Calculated properties

| Crystal | Symmetry | Case | Theory | Result |
|---|---|---|---|---|
| Sn₂Au₂CuAg | Immm | uniaxial [001] strain of +1.5% | PBE+rVV10L | electronic density of states near the Fermi level (within about 0.2 eV) 0.361 states/eV per atom |
| RbCs₂F₃ | I4/mmm | (110) plane strained biaxially by +2.4% | DFT (PBE) | elastic strain energy 3.757 meV/atom; average in-plane stress (tensile positive) 0.860 GPa |
| SnSiC2 | P63mc | - | DFT (r2SCAN) | calculated band gap 1.95 eV |
| CdCaI₄ | P2/m | - | PBE+D3(BJ) | cell volume per atom 37.3 Å3/atom |